hcp Ru (10-12)[1-210] symmetric tilt grain boundary containing Ag, solute on the Ru site 1.9 Å away from the interface plane, boundary area of 0.69 nm² per solute atom by DFT (r2SCAN) (remark: this method missed its lab check) => E_seg relative to a substitutional site in bulk Ru (negative if bound) -0.18 eV